DFT results

According to transition-state theory on HSE06-D3(BJ)//r2SCAN+rVV10, the etch step (*O)SiF3 + HF(g) → *OH + SiF4(g) (HF breaking the last Si-O back bond; once the site has reacted with 2 HF) on α-cristobalite SiO2 (101) slab, NH2 coverage 4.9 nm⁻² (1.63 nm² cell) (remark: r2SCAN+rVV10 missed its lab check on barriers; the surface is metastable, as it has a lower form) has a log10 of the reaction rate per free site in s⁻¹ from the gas phase at 1 Torr and 250 °C of -3.3, a log10 of the reaction rate per free site in s⁻¹ from the gas phase at 1 Torr and 600 °C of -1.2, a base-10 logarithm of the first-order rate constant in s⁻¹ for reaction of the adsorbed reactant at 25 °C of -8.6, a base-10 logarithm of the first-order rate constant in s⁻¹ for reaction of the adsorbed reactant at 250 °C of 0.4 and a base-10 logarithm of the first-order rate constant in s⁻¹ for reaction of the adsorbed reactant at 600 °C of 5.3.
According to transition-state theory on RPBE//r2SCAN+rVV10, the ligand transfer F* + Zn(CH3)2 → CH3* + ZnF(CH3), which hands CH3 to a top La atom (originally bonded to 9 F) on LaF3(0001) (1.33 nm² cell) (remark: r2SCAN+rVV10 missed its lab check on barriers; a lower path may exist) has a log10 of the reaction rate per free site (s⁻¹) from the gas at 1 Torr and 150 °C of -22.9, a log10 of the reaction rate per free site (s⁻¹) from the gas at 1 Torr and 250 °C of -18.2 and a log10 of the reaction rate per free site (s⁻¹) from the gas at 1 Torr and 350 °C of -15.0.
According to transition-state theory on HSE06-D3(BJ)//r2SCAN+rVV10, the reaction N-Ta(NH2)(NMe2)3* + NH3 → N-Ta(NH2)2(NMe2)2* + HNMe2 (co-reactant's ligand exchange; following N-H* + Ta(NMe2)5 → N-Ta(NMe2)4* + HNMe2 and then N-Ta(NMe2)4* + NH3 → N-Ta(NH2)(NMe2)3* + HNMe2; the grafted Ta is bonded to one NH of the surface) on β-Si3N4(0001) with 6.0 NH2 and 6.0 NH per nm² (1.50 nm² cell) (remark: r2SCAN+rVV10 missed its lab check on barriers) has a log10 of the reaction rate per free site (s⁻¹) from the gas phase at 1 Torr and 100 °C of -3.8, a log10 of the reaction rate per free site (s⁻¹) from the gas phase at 1 Torr and 200 °C of -2.6, a log10 of the reaction rate per free site (s⁻¹) from the gas phase at 1 Torr and 300 °C of -1.8, a log10 of the reaction rate per free site (s⁻¹) from the gas phase at 1 Torr and 400 °C of -1.3, a log10 of the first-order rate constant in s⁻¹ for barrier crossing from the adsorbed state at 100 °C of 3.3 and a log10 of the first-order rate constant in s⁻¹ for barrier crossing from the adsorbed state at 200 °C of 5.3.
According to transition-state theory on HSE06-D3(BJ)//r2SCAN+rVV10 with a ωB97M-V cluster correction, the etch step (*Si)2(*SiH)Si(NH2) + HBr(g) → (*Si)2SiBr(NH2) + *SiH2 (HBr breaking the Si-Si dimer bond) on NH2/H-terminated Si(100)-(2×1) (one of each per dimer, all NH2 on one side of the row) (1.18 nm² cell) (remark: r2SCAN+rVV10 missed its lab check on barriers; a higher saddle may lie on the way) has a log10 of the reaction rate per free site in s⁻¹ from the gas phase at 1 Torr and 250 °C of -3.3 and a log10 of the reaction rate per free site in s⁻¹ from the gas phase at 1 Torr and 600 °C of -0.7.
According to transition-state theory on HSE06-D3(BJ)//r2SCAN+rVV10, the reaction NH2* + H2O2 → OOH* + NH3 (surface group's replacement) on NH2/H-terminated GaN(10-10) (one NH2 per surface Ga, one H per surface N) (0.99 nm² cell) (remark: not checked against measurements) has a log10 of the reaction rate per free site (s⁻¹) from the gas phase at 1 Torr and 100 °C of -1.9, a log10 of the reaction rate per free site (s⁻¹) from the gas phase at 1 Torr and 200 °C of -1.4, a log10 of the reaction rate per free site (s⁻¹) from the gas phase at 1 Torr and 300 °C of -1.1, a log10 of the reaction rate per free site (s⁻¹) from the gas phase at 1 Torr and 400 °C of -0.9, a log10 of the first-order rate constant in s⁻¹ for barrier crossing from the adsorbed state at 100 °C of -0.6 and a log10 of the first-order rate constant in s⁻¹ for barrier crossing from the adsorbed state at 200 °C of 2.1.
According to transition-state theory on RPBE//r2SCAN+rVV10, the reaction W(CO)6 → W(CO)5* + CO (neutral ligand's displacement) on hydroxylated α-Al2O3(0001), with 15.3 bridging OH per nm² (1.37 nm² cell) (remark: not checked against measurements; a lower path may exist) has a log10 of the reaction rate per free site in s⁻¹ from the gas at 1 Torr and 100 °C of -29.9, a log10 of the reaction rate per free site in s⁻¹ from the gas at 1 Torr and 200 °C of -23.4, a log10 of the reaction rate per free site in s⁻¹ from the gas at 1 Torr and 300 °C of -19.0 and a log10 of the reaction rate per free site in s⁻¹ from the gas at 1 Torr and 400 °C of -16.0.
According to transition-state theory on ωB97M-V//r2SCAN+rVV10, the reaction O-Sn(NMe2)3* + H2O → O-Sn(NMe2)2(OH)* + HNMe2 (co-reactant's ligand exchange; following O-H* + Sn(NMe2)4 → O-Sn(NMe2)3* + HNMe2; the grafted Sn is bonded to two O of the surface) on hydroxylated m-HfO2(-111) with 2.3 terminal and 2.3 bridging OH groups per nm² (1.31 nm² cell) (remark: r2SCAN+rVV10 missed its lab check on barriers; a higher saddle may lie on the way; the barrier may be largely the molecule's release from another site) has a log10 of the reaction rate per free site in s⁻¹ from the gas at 1 Torr and 300 °C of 1.8, a log10 of the reaction rate per free site in s⁻¹ from the gas at 1 Torr and 400 °C of 1.9, a log₁₀ of the first-order rate constant for reaction from the adsorbed state, in s⁻¹, at 100 °C of -4.5, a log₁₀ of the first-order rate constant for reaction from the adsorbed state, in s⁻¹, at 200 °C of -0.7, a log₁₀ of the first-order rate constant for reaction from the adsorbed state, in s⁻¹, at 300 °C of 1.9 and a log₁₀ of the first-order rate constant for reaction from the adsorbed state, in s⁻¹, at 400 °C of 3.6.
According to transition-state theory on r2SCAN+rVV10, the etch step (*Ge)3Ge(OCH3) + HF(g) → (*Ge)2GeF(OCH3) + *GeH (HF breaking the Ge-Ge back bond) on (111) surface of germanium with one H atop every top-layer Ge atom (1.25 nm² cell) (remark: this method missed its lab check on barriers) has a log10 of the reaction rate per free site (s⁻¹) from the gas at 1 Torr and 25 °C of -21.5, a log10 of the reaction rate per free site (s⁻¹) from the gas at 1 Torr and 250 °C of -10.9, a log10 of the reaction rate per free site (s⁻¹) from the gas at 1 Torr and 600 °C of -5.2, a log10 of the first-order rate constant in s⁻¹ for reaction of the adsorbed reactant at 25 °C of -20.9, a log10 of the first-order rate constant in s⁻¹ for reaction of the adsorbed reactant at 250 °C of -6.5 and a log10 of the first-order rate constant in s⁻¹ for reaction of the adsorbed reactant at 600 °C of 1.2.
According to transition-state theory on rev-vdW-DF2//r2SCAN+rVV10, the ligand transfer F* + B(CH3)3 → CH3* + BF(CH3)2, which hands CH3 to a top Zr atom (originally bonded to 6 F) on ZrF4 (β polymorph), (-111) surface (1.80 nm² cell) (remark: r2SCAN+rVV10 missed its lab check on barriers; a lower path may exist; the products lie above the transition state) has a log10 of the reaction rate per free site (s⁻¹) from the gas at 1 Torr and 150 °C of -10.7, a log10 of the reaction rate per free site (s⁻¹) from the gas at 1 Torr and 250 °C of -8.7, a log10 of the reaction rate per free site (s⁻¹) from the gas at 1 Torr and 350 °C of -7.3, a log10 of the first-order rate constant in s⁻¹ for reaction of the adsorbed reactant at 150 °C of -2.0, a log10 of the first-order rate constant in s⁻¹ for reaction of the adsorbed reactant at 250 °C of 0.4 and a log10 of the first-order rate constant in s⁻¹ for reaction of the adsorbed reactant at 350 °C of 2.0.
At the transition-state theory on RPBE//r2SCAN+rVV10 level, the reaction H2O → OH* + H* (dissociative adsorption) on bare monoclinic WO3(001) (1.08 nm² cell) (remark: r2SCAN+rVV10 missed its lab check on barriers) shows a log10 of the reaction rate per free site in s⁻¹ from the gas at 1 Torr and 200 °C of -8.1, a log10 of the reaction rate per free site in s⁻¹ from the gas at 1 Torr and 300 °C of -6.4, a log10 of the reaction rate per free site in s⁻¹ from the gas at 1 Torr and 400 °C of -5.2, a log₁₀ of the first-order rate constant for reaction from the adsorbed state, in s⁻¹, at 100 °C of -3.4, a log₁₀ of the first-order rate constant for reaction from the adsorbed state, in s⁻¹, at 200 °C of -0.1 and a log₁₀ of the first-order rate constant for reaction from the adsorbed state, in s⁻¹, at 300 °C of 2.1.
According to transition-state theory on RPBE//r2SCAN+rVV10, the etch step (*C)2CF2 + H(g) → (*C)CHF2 + *C• (H• breaking the C-C back bond; once the site has reacted with 1 F2) on dimerized diamond(100)-(2×1) surface with a full monolayer of F, one per dimer atom (1.01 nm² cell) (remark: r2SCAN+rVV10 missed its lab check on barriers; semilocal DFT tends to lower or remove radicals' barriers) has a log10 of the reaction rate per free site (s⁻¹) from the gas at 1 Torr and 25 °C of -24.3, a log10 of the reaction rate per free site (s⁻¹) from the gas at 1 Torr and 250 °C of -11.8 and a log10 of the reaction rate per free site (s⁻¹) from the gas at 1 Torr and 600 °C of -5.2.
At the transition-state theory on RPBE//r2SCAN+rVV10 level, the reaction NH2N(CH3)2(g) → NH2* + N(CH3)2* (dissociative adsorption; NH2 goes to the As atom and N(CH3)2 to the Ga atom) at two bonded surface atoms (bare Ga and bare As) on clean GaAs(110) (1.35 nm² cell) (remark: r2SCAN+rVV10 missed its lab check on barriers; a spin crossing wasn't calculated) shows a log10 of the reaction rate per free site in s⁻¹ from the gas at 1 Torr and 400 °C of -7.6, a log10 of the reaction rate per free site in s⁻¹ from the gas at 1 Torr and 550 °C of -6.0, a log10 of the reaction rate per free site in s⁻¹ from the gas at 1 Torr and 700 °C of -4.8, a log₁₀ of the first-order rate constant for reaction from the adsorbed state, in s⁻¹, at 400 °C of 1.8, a log₁₀ of the first-order rate constant for reaction from the adsorbed state, in s⁻¹, at 550 °C of 4.0 and a log₁₀ of the first-order rate constant for reaction from the adsorbed state, in s⁻¹, at 700 °C of 5.5.